First-principles data

[r2SCAN+U] Sr2CrPuO6 in P-1: conduction-band effective mass = 16.00 m_e